Calculated properties

Task: estimate the HSE06 result for the Mg_Pt defect in A15 Nb3Pt (on 1 of 8 sublattice sites).
Answer: substitution energy E_sub 2.52 eV

Q: What does PBEsol give for the Br_Cl defect (3-fold site) in CsBeCl3 (#12) (on 1 of 18 sublattice sites)?
A: The substitution energy E_sub is 0.46 eV.

Task: estimate the PBEsol result for Ni substituting for Cu in CuPSe (Pnma) (1 in 8).
Answer: substitution energy E_sub 0.01 eV

Task: estimate the PET-OMAD-S (machine-learned potential) result for the Cd_In defect in MgCuInTe3 (#8) (on 1 of 6 sublattice sites).
Answer: substitution energy E_sub 0.07 eV

Task: estimate the PBEsol result for the In_V defect in MgVO3 (#63) (on 1 of 6 sublattice sites).
Answer: substitution energy E_sub 3.54 eV

Task: estimate the HSE06 result for the Sb_Te defect in K2HgTe2 (#72) (on 1 of 12 sublattice sites).
Answer: substitution energy E_sub 1.74 eV

Task: estimate the HSE06 result for the I_Cl defect in AgBi2Se3Cl (#11) (on 1 of 4 sublattice sites) (remark: doubtful: it includes the strain energy of another functional's geometry).
Answer: substitution energy E_sub 0.83 eV

Task: estimate the TM result for the Cr_Ti defect in L12 TiIr3 (on 1 of 8 sublattice sites).
Answer: substitution energy E_sub 2.05 eV

Q: What does PBEsol give for the Cd_Ga defect (site 2 of 2) in AgGa2Se4 (#82) (on 1 of 10 sublattice sites)?
A: The substitution energy E_sub is 1.01 eV.

Q: What does PET-OMat-S (machine-learned potential) give for the Pb_Ge defect in Cs2GeSb2 (#15) (on 1 of 6 sublattice sites)?
A: The substitution energy E_sub is 0.25 eV.

Task: estimate the OFR2 result for the Pt_Ti defect in ordered Zr0.5Ti0.5Se2 (#10) (on 1 of 4 sublattice sites) (remark: doubtful: it includes the strain energy of another functional's geometry).
Answer: substitution energy E_sub 2.94 eV

Q: What does PBEsol give for the B_Ga defect in InGaZnO4 (#160) (on 1 of 4 sublattice sites)?
A: The substitution energy E_sub is 1.01 eV.

Q: What does SevenNet-l3i5 (machine-learned potential) give for the Au_Pt defect in PtAg2Cu3 (#8) (on 1 of 9 sublattice sites)?
A: The substitution energy E_sub is 0.26 eV.

Q: What does LDA give for the Mn_Mg defect (10-fold site) in Mg4AuSn (#166) (on 1 of 16 sublattice sites) (remark: doubtful: it includes the strain energy of another functional's geometry)?
A: The substitution energy E_sub is 2.03 eV.

Q: What does PET-OMat-S (machine-learned potential) give for the Sr_Ba defect in Ba2MgPd4In3 (#21) (on 1 of 6 sublattice sites)?
A: The substitution energy E_sub is -0.07 eV.

Task: estimate the OFR2 result for Sc substituting for Ag in L12 Pt3Ag (Pm-3m) (1 in 8).
Answer: substitution energy E_sub -4.28 eV